Computed values

ordered RuGe0.2Si0.8 (P4/mmm) was studied in SevenNet-l3i5 (machine-learned potential), where its mean atomic volume equals 13 Å3/atom.